Simulation summary

When lead at the indium position in InGa<sub>3</sub>PAs<sub>3</sub> in R3m (1 in 4) is calculated with r2SCAN meta-GGA, the a-axis length is 4.063 angstrom, the unit cell dimension c is 40.08 angstrom, the mean distance between the dopant and its 4 nearest neighbours is 2.680 angstrom and the volume change per atom is 1.586 %.